Calculated properties

V2BaF8 (C2/m, monoclinic) | HSE06 | theoretical VBM–CBM gap 3.6 eV
NpPtMg2O8 (Cmmm, orthorhombic) | r2SCAN | theoretical VBM–CBM gap 0.0 eV